Calculations on B₂TiV in Pm with MACE-MPA-0 (machine-learned potential) yield an energy relative to the composition-weighted average of VB and TiB in their Cmcm forms of -24.88 meV per atom.